Simulation summary

| compound | system | method | remark | binding energy of H relative to an interstitial H 8.3 Å into the Si0.75Ge0.25, EF at the VBM of Si0.75Ge0.25 (positive = bound) [eV] | H binding energy, interstitial reference 8.3 Å into the Si0.75Ge0.25 (positive = bound), EF at the Si0.75Ge0.25 midgap [eV] | H binding energy, interstitial reference 8.3 Å into the Si0.75Ge0.25 (positive = bound), n-type limit with EF at the Si0.75Ge0.25 CBM [eV] |
|---|---|---|---|---|---|---|
| N on Si's site with added H near the interface of pseudomorphic Si0.75Ge0.25 on Si(001) | Si0.75Ge0.25 side of interface 1, d = 0.3 Å | HSE | one site in one model; the passivant doesn't stay bonded at the defect; not checked against measurements | 1.40 | 1.89 | 1.11 |